First-principles data

Crystal & Symmetry & System & Method & Remark & κ_L at 200 K [W/(m K)] & κ_L at 400 K [W/(m K)] & κ_L at 600 K [W/(m K)] \\
\hline
α-Al2O3 & - & As incorporated on the O sublattice, charge -1, no free-carrier scattering, 1e20 defects/cm³, averaged over directions & r2SCAN + T-matrix and Boltzmann transport & this method missed its lab check on dopants that give free carriers; the defect's scattering is probably a little low & 38.7 & 19.3 & 13.7 \\
bixbyite In2O3 & Ia-3 & Be incorporated on the In sublattice, C2-symmetric In site, charge -1, Be relaxed off the site, no free-carrier scattering, 1e20 defects/cm³ & r2SCAN + T-matrix and Boltzmann transport & this method missed its lab check on dopants that give free carriers; the defect's scattering is probably a little low & 17.8 & 8.56 & 5.88 \\
3C-CSi & - & W incorporated on the Si sublattice, charge +2, no free-carrier scattering, 1e20 defects/cm³ & HSE06 (partly with r2SCAN force constants) + T-matrix and Boltzmann transport & the same calculation in r2SCAN missed its lab check on dopants that give free carriers; the defect's scattering is probably a little low; from a small supercell, whose images affect the defect strongly & 190 & 136 & 106 \\
zinc-blende BP & F-43m & C on B's site, neutral, 1 unpaired electron, 1e20 defects/cm³ & HSE06 (partly with r2SCAN force constants) + T-matrix and Boltzmann transport & the same calculation in r2SCAN missed its lab check; leaves out scattering by the defect's spin or reorientation; from a small supercell, whose images affect the defect strongly & 812 & 316 & 196 \\